DFT results

Compound	Symmetry	Functional	Net moment [μB per atom]
Ca2CuOsO6	P21/c	DFT (r2SCAN)	0.10
CaMg4O5	C2/m, monoclinic	DFT (r2SCAN)	0.00
Mn2Co3Ge	Immm, orthorhombic	DFT (r2SCAN)	1.50
BaPdGaGe2	I4mm	DFT (r2SCAN)	0.00